Computed values

Calculations on In0.25Al0.625Ga0.125N/In0.0625Ga0.9375N on GaN(0001) with HSE06 + spin-orbit coupling (remark: this method failed a lab check: barrier for holes) yield a hole barrier from the first layer into the second of -0.313 eV.

With r²SCAN with HSE06 band edges, we obtain for a chlorine substitutional on fluorine in tetragonal potassium bifluoride (at the defect's most favorable μ limit) a formation energy with Fermi level in mid gap of 0.78 eV.

Calculations on Ni₄Pd₅Pt₂ (space group #12) with DFT-r2SCAN yield a field gradient Vzz (Pt) of 2.93 ×10²¹ V/m² and a field gradient's asymmetry (Pt) of 0.77.

Calculations on ZrTa3Fe8 (space group R3m) with r²SCAN + spin-orbit coupling yield an orbital moments (spins along c, Zr) of -0.031 μB and an orbital moments (spins along a, Zr) of -0.031 μB.

Calculations on LaAuZn2In (space group I-4m2) with DFT-r2SCAN yield a quadrupole coupling size (Au) of 125 MHz, a highest NQR line (Au) of 62.7 MHz and a field gradient's asymmetry (Zn) of 0.36.

With DFT-r2SCAN, we obtain for Zr4Pt2In5 (space group P2/m) a field gradient Vzz (Pt) of 24.9 ×10²¹ V/m² and a field gradient's asymmetry (Pt) of 0.68.

With r²SCAN with HSE06 band edges, we obtain for a potassium substitutional on barium in BaZn₂O₃ (space group #71) (at the defect's most favorable μ limit) (remark: further charges may be stable) a formation energy with Fermi level at valence band top (charge +1) of 1.87 eV and a formation energy with Fermi level at valence band top (charge 0) of 1.01 eV.

With DFT-r2SCAN, we obtain for the 193Ir Mössbauer spectrum of Bi2MgIrO6 (space group P21/c) a quadrupole splitting (Ir) of -3.33 mm/s, a field gradient Vzz (Ir) of -20.6 ×10²¹ V/m² and a field gradient's asymmetry (Ir) of 0.53.

Calculations on a niobium substitutional on hafnium in Lu₄Hf₃O₁₂ (space group #2) (on the 1a site, fractional coordinates 0, 0, 0) with r²SCAN with HSE06 band edges yield an emission width at 300 K (hole capture at charge 0) of 0.69 eV.

Calculations on CrFeRu₂ (space group #38) with r²SCAN + spin-orbit coupling yield an orbital moments (spins along [0 1 −0.13], Cr) of 0.006 μB, an orbital moments (spins along [0 1 −0.13], Fe) of 0.065 μB, an orbital moments (spins along a, Cr) of -0.001 μB and an orbital moments (spins along a, Fe) of 0.064 μB.

Calculations on Cs2MnSe3 (space group Cmcm) with r²SCAN + spin-orbit coupling yield an orbital moments (spins along b, Mn) of 0.011 μB.

With DFT-r2SCAN, we obtain for BaAg2VSeS3 (space group P1) a rms displacement at 298 K (V, a) of 0.113 Å, a rms displacement at 298 K (V, b) of 0.111 Å, a rms displacement at 298 K (V, c) of 0.113 Å, a rms displacement at 298 K (Se, a) of 0.128 Å, a rms displacement at 298 K (Se, b) of 0.138 Å and a rms displacement at 298 K (Se, c) of 0.126 Å.

With r²SCAN + spin-orbit coupling, we obtain for Fe₁₄GaSi (space group #123) an orbital moments (spins along c, Ga) of -0.002 μB, an orbital moments (spins along c, Si) of -0.002 μB, an orbital moments (spins along a, Ga) of -0.001 μB and an orbital moments (spins along a, Si) of -0.002 μB.

With r²SCAN + spin-orbit coupling, we obtain for FePd₄Au₅ (space group #12) a magnetic anisotropy constant of 0.73 MJ/m³, a magnetic anisotropy energy of 0.73 meV per magnetic atom, a magnetic anisotropy field of 6.3 T, a magnetic hardness parameter of 3.30 and a bound on the energy product of 17 kJ/m³.

Calculations on calcite calcium carbonate (space group #167) (300 K) with DFT-r2SCAN yield a frequency below which heat is carried in 100 nm grains (50%) of 106 cm-1 and a frequency below which heat is carried in 100 nm grains (90%) of 252 cm-1.

With DFT-r2SCAN, we obtain for Ag₆AuF₁₂ (space group #2) a field gradient Vzz (Au) of -34.6 ×10²¹ V/m², a field gradient's asymmetry (Au) of 0.08, a quadrupole coupling size (Au) of 457 MHz and a highest NQR line (Au) of 229 MHz.

Calculations on LaSc₂Co₉ (space group #166) with r²SCAN + spin-orbit coupling yield a magnetic anisotropy constant of 1.39 MJ/m³, a magnetic anisotropy energy of 0.16 meV per magnetic atom and a magnetic anisotropy field of 4.2 T.

With r²SCAN + spin-orbit coupling, we obtain for electron transport in BaSb₂B₄O₁₂ (space group #15) a Seebeck coefficient at 300 K (doping 1e+21 per cm³) of -19 μV/K.

Calculations on a strontium substitutional on germanium in zinc-blende GeSi with DFT-HSE06 (remark: further charges may be stable) yield a transition level above valence band (0/-1) of 0.33 eV, a transition level below conduction band (0/-1) of 0.77 eV, a transition level above valence band (-1/-2) of 0.77 eV and a transition level below conduction band (-1/-2) of 0.33 eV.

With r²SCAN with HSE06 band edges, we obtain for a nitrogen substitutional on oxygen in theta-alumina (4i, frac. coords. 0.5 0 0.76, growth conditions minimizing the defect's E_form) a formation energy with Fermi level at valence band top (charge +1) of 1.03 eV.

With r²SCAN+rVV10 with HSE06 band edges, we obtain for a CsPbCl₃(110) [Pm-3m]/SrCN₂(01-12) [R-3m] stack (remark: this method missed its lab check) a conduction offset (film less substrate) of -1.65 eV.

With DFT-r2SCAN, we obtain for iridium-193 Mössbauer spectra of Y₃Sc₃IrGe₂ (space group #38) a quadrupole splitting (Ir) of 1.12 mm/s, a field gradient Vzz (Ir) of 7.15 ×10²¹ V/m² and a field gradient's asymmetry (Ir) of 0.35.

With r²SCAN + spin-orbit coupling, we obtain for Co6Ni5Rh (space group Cmmm) a magnetic anisotropy constant of 0.13 MJ/m³, a magnetic anisotropy energy of 0.0096 meV per magnetic atom, a magnetic anisotropy field of 0.23 T, a magnetic hardness parameter of 0.28 and a bound on the energy product of 216 kJ/m³.

Calculations on CoPt₂ (space group #62) with DFT-r2SCAN yield an energy above hull of 23 meV/atom, a states at Fermi level of 0.64 per eV per atom and an unenhanced Sommerfeld coefficient of 4.53 mJ/(mol K²).